Calculated properties

Ba3GaO4F in I4/mcm, No. 140
functional: DFT (PBEsol)
remark: without LO-TO splitting
top optical phonon: 618 cm-1

Hg4S3Se in I4/mmm, No. 139
functional: mBEEF
density of states within about 0.2 eV of the Fermi level: 0.450 states/eV per atom